compound & case & theory & result \\
\hline
otherwise H-covered 4H-SiC(000-1) with bilayer steps & reaction SiCl3CH3(g) → SiCl2CH3* + Cl* (dissociative adsorption; SiCl2CH3 goes to the C atom and Cl to the Si atom) at an atom of a step's edge and the lower terrace's nearest (bare Si and bare C), 2.62 nm² cell & r2SCAN+rVV10 & length of the new Si-C bond in the product 2.13 Å; length of the new Cl-Si bond in the product 2.09 Å \\
Si(111) with one H on each top Si atom & etch step (*Si)3SiH + CF2(g) → (*Si)2SiH-CF2-*Si (CF2 inserting into the Si-Si back bond), lateral cell area of 1.15 nm² & r2SCAN+rVV10 & length of the new Si-C bond in the product (shorter of two) 1.87 Å; length of the new Si-C bond in the product (longer of two) 1.97 Å \\